Computed values

| Formula | Symmetry | System | Functional | Remark | N(E) within ~0.4 eV of E$_{F}$ [states/eV per atom] |
|---|---|---|---|---|---|
| TaMoN$_{2}$ | P-3m1 | substitutional C on the N site, 12.5% C-doped | PBE | - | 0.355 |
| RuCoAl$_{2}$ | Fm-3m | - | PBEsol | doubtful | 0.515 |
| Mo$_{6}$IrPt | Pm-3 | substitutional Pb on the Pt site, site fraction 1/4 | WC | doubtful: the average over energy may be far from the value at the Fermi level itself, and can even change the other way | 1.043 |
| Si$_{3}$C$_{2}$Ge | P2$_{1}$ | neutral Li interstitial, 24-atom supercell | r2SCAN | - | 0.172 |